Simulation summary

- AlIr3Ca2 (space group P63/mmc, no. 194): r2SCAN meta-GGA (remark: metallic, and in good metals electrons carry most of the heat) bulk-to-shear modulus ratio 3.01, P-wave velocity VP 4.33 km s⁻¹, transverse speed of sound 2.08 km s⁻¹, Debye-averaged speed of sound 2.34 km s⁻¹, Debye temperature TD 267 K, minimum lattice thermal conductivity 0.69 W/m-K